low-density a-InGaZnO$_4$ model with ρ = 5.53 g·cm⁻³, Ga atom (bonded to 4 O; 3.27 Å from the defect) at an O vacancy holding one H (charge -1; as H on metal; the missing O was bonded to 3 In and 1 Ga; nearest metals Ga at 1.9 Å, In at 2.6 Å, In at 2.7 Å, In at 3.1 Å and Ga at 3.2 Å) / HSE06 on r²SCAN geometries (remark: such values missed their lab check; a learned potential made the glass; metals trap two of the electrons, and in HSE06 such forms are almost never as stable as charge +1; includes a lasting rearrangement of the glass) / C_Q (e²qQ/h) of ⁷¹Ga: -14.8 MHz